DFT results

Within DFT (r2SCAN), Hf6ZnBi2 [P-62m] is found to have a Bi 6p electron count per atom (filled states) of 3.6 and a barycentre of the filled part of the Bi 6p band referenced to the Fermi energy of -3.85 eV.
ScNiRhSn [F-43m] was studied in DFT (r2SCAN), where its Sc 3d partial density of states at the Fermi level per eV per Sc atom equals 0.34, its Ni 3d partial density of states at the Fermi level per eV per Ni atom equals 0.59, its Rh 4d partial density of states at the Fermi level per eV per Rh atom equals 0.54, its Sn 5s partial density of states at the Fermi level per eV per Sn atom equals 0.028 and its Sn 5p partial density of states at the Fermi level per eV per Sn atom equals 0.30.